Calculations on the point defect Zn_Pd^0 in Mg3PtPd2Zn3 (No. 189) (27-site supercell, all Δμ = 0 relative to the elemental phases) with vdW-DF-cx (remark: doubtful: it includes the strain energy of another functional's geometry) yield a formation enthalpy of 1.1 eV. With SG4, we obtain for the point defect v_As^0 (7-fold site) in Sc3As2 (No. 62) (40-atom supercell, As-rich conditions) (remark: doubtful: it includes the strain energy of another functional's geometry) a formation enthalpy of 4.1 eV. Calculations on a neutral Zr vacancy (site 2 of 2) in Zr3TiN4 (P-1) (32-atom cell, from the pure elements) with LDA (remark: doubtful: it includes the strain energy of another functional's geometry) yield a formation enthalpy of 3.8 eV. Calculations on the point defect Ta_Mo^0 (site 2 of 2) in Ta2Mo2S3Se5 (No. 156) (36-site supercell, all Δμ = 0 relative to the elemental phases) with HSE06 (remark: doubtful: it includes the strain energy of another functional's geometry) yield a formation enthalpy of -0.4 eV. With HSE06, we obtain for the point defect v_S^0 (site 4 of 4) in Cd4ZnS4Te (No. 44) (30-site supercell, all Δμ = 0 relative to the elemental phases) (remark: doubtful: it includes the strain energy of another functional's geometry) a formation enthalpy of 3.1 eV. With LDA, we obtain for the point defect v_Nb^0 (site 2 of 6) in Nb3Te5 (No. 1) (32-atom supercell, Te-rich conditions) (remark: doubtful: it includes the strain energy of another functional's geometry) a formation enthalpy of -1.1 eV. Calculations on the point defect Bi_Te^0 (site 3 of 4) in MnBi2Te4 (No. 2) (28-site supercell, all Δμ = 0 relative to the elemental phases) with optPBE-vdW (remark: not the ground state; doubtful: it includes the strain energy of another functional's geometry) yield a formation enthalpy of 0.8 eV. Calculations on the point defect v_Ta^0 (site 1 of 3) in Ta5Ru6Cu (No. 71) (24-site supercell, all Δμ = 0 relative to the elemental phases) with HSE06 (remark: doubtful: it includes the strain energy of another functional's geometry) yield a formation enthalpy of 2.3 eV. With PET-OMat-S (machine-learned potential), we obtain for the point defect Al_P^0 (next to 2 Al and 2 B) in GaAl3B2P6 (No. 5) (36-site supercell, all Δμ = 0 relative to the elemental phases) a formation enthalpy of 2.3 eV. Calculations on the point defect v_O^0 in La3GaO (No. 12) (30-site supercell, all Δμ = 0 relative to the elemental phases) with r2SCAN+D3(BJ)-ATM (remark: doubtful: it includes the strain energy of another functional's geometry) yield a formation enthalpy of 6.4 eV. Calculations on a neutral Cd vacancy (site 1 of 2) in PbCd2Se3 (C2/c) (36-atom cell, from the pure elements) with SevenNet-0+D3(BJ) (machine-learned potential) yield a formation enthalpy of 1.6 eV. Calculations on the point defect La_Co^0 in LaCoSb2 (No. 129) (32-site supercell, all Δμ = 0 relative to the elemental phases) with GGA-PBEsol yield a formation enthalpy of 1.9 eV. With r²SCAN, we obtain for the point defect Ge_i^0 in Sr2Cu4GeP3 (No. 115) (40-site supercell, all Δμ = 0 relative to the elemental phases) a formation enthalpy of 3.5 eV. With r²SCAN, we obtain for the point defect v_I^0 (4-fold site) in Li2TlI3 (No. 115) (48-site supercell, all Δμ = 0 relative to the elemental phases) a formation enthalpy of 4.0 eV. Calculations on the point defect v_O^0 (site 2 of 4) in NaScAs2O7 (No. 5) (33-site supercell, all Δμ = 0 relative to the elemental phases) with HSE06 yield a formation enthalpy of 2.5 eV. Calculations on the point defect Y_Ir^0 in Y2Ir3Ga (No. 194) (36-site supercell, all Δμ = 0 relative to the elemental phases) with r2SCAN+D3(BJ)-ATM+SOC (remark: doubtful: it includes the strain energy of another functional's geometry) yield a formation enthalpy of 2.3 eV. With LDA, we obtain for a neutral Na vacancy in CsNa2H2F (Immm) (30-atom cell, from the pure elements) (remark: doubtful: it includes the strain energy of another functional's geometry) a formation enthalpy of 2.2 eV. With optB88-vdW, we obtain for the point defect v_F^0 (site 6 of 6) in a sheet of MnTa2F12 (30-site supercell, all Δμ = 0 relative to the elemental phases) (remark: doubtful: it includes the strain energy of another functional's geometry) a formation enthalpy of 5.8 eV. Calculations on the point defect v_O^0 (site 4 of 4) in HfTiO4 (No. 4) (24-site supercell, all Δμ = 0 relative to the elemental phases) with SevenNet-l3i5 (machine-learned potential) yield a formation enthalpy of 5.3 eV. Calculations on the point defect v_Y^0 in Mg3Y3AgCuZn (No. 174) (27-site supercell, all Δμ = 0 relative to the elemental phases) with r²SCAN yield a formation enthalpy of 2.6 eV. Calculations on the point defect v_Au^0 (site 3 of 3) in Ca2MgAu4Ga3 (No. 115) (30-site supercell, all Δμ = 0 relative to the elemental phases) with mBEEF (remark: doubtful: it includes the strain energy of another functional's geometry) yield a formation enthalpy of 2.2 eV. Calculations on a neutral C vacancy in Ti3Nb2CN4 (I4mm) (50-atom cell, from the pure elements) with r2SCAN+SOC (remark: doubtful: it includes the strain energy of another functional's geometry) yield a formation enthalpy of 0.5 eV. Calculations on the point defect v_Pb^0 in PbCdSe2 (No. 160) (28-site supercell, all Δμ = 0 relative to the elemental phases) with r2SCAN+rVV10+SOC (remark: doubtful) yield a formation enthalpy of 2.4 eV. Calculations on the point defect Zn_Nb^0 in Nb3Zn (No. 223) (32-atom supercell, Nb-rich conditions) with r²SCAN yield a formation enthalpy of 0.1 eV. With SG4, we obtain for the point defect In_i^0 in YRuIn3 (No. 221) (30-site supercell, all Δμ = 0 relative to the elemental phases) (remark: doubtful: it includes the strain energy of another functional's geometry) a formation enthalpy of 2.3 eV. With r²SCAN, we obtain for the point defect H_i^0 in Ba2MgSeO6 (No. 225) (40-site supercell, all Δμ = 0 relative to the elemental phases) a formation enthalpy of 0.4 eV. With GGA-PBEsol, we obtain for the point defect Ga_Al^0 (site 1 of 3) in GaAlO3 (No. 8) (30-site supercell, all Δμ = 0 relative to the elemental phases) a formation enthalpy of 3.1 eV. With r2SCAN+rVV10, we obtain for the point defect F_i^0 in CuGaSiO4 (No. 24) (28-site supercell, all Δμ = 0 relative to the elemental phases) (remark: doubtful: it includes the strain energy of another functional's geometry) a formation enthalpy of -2.7 eV. Calculations on the point defect v_Se^0 (next to 1 Bi and 2 In) in Bi2InSe4Cl (No. 12) (24-site supercell, all Δμ = 0 relative to the elemental phases) with rVV10+SOC (remark: doubtful: it includes the strain energy of another functional's geometry) yield a formation enthalpy of 1.7 eV. With r2SCAN+SOC, we obtain for a neutral As vacancy (next to 6 Nb) in TaNb7As2P6 (Cm) (32-atom cell, from the pure elements) (remark: doubtful: it includes the strain energy of another functional's geometry) a formation enthalpy of 3.9 eV. With r²SCAN, we obtain for the point defect v_Sb^0 (site 2 of 4) in InGa4AlSb6 (No. 8) (36-site supercell, all Δμ = 0 relative to the elemental phases) (remark: doubtful) a formation enthalpy of 3.4 eV. Calculations on the point defect v_Re^0 in NiRe2O8 (No. 164) (33-site supercell, all Δμ = 0 relative to the elemental phases) with rVV10 yield a formation enthalpy of 12.2 eV.